DFT results

We ran HISS on Mg4TeSe3 (Pm-3m) and found that its calculated band gap is 2.44 eV.
When Li4AgCl5 (R3m) (-2% uniaxial strain along [1-100]) is calculated with r2SCAN+D4, the V/N is 21.1 Å3/atom.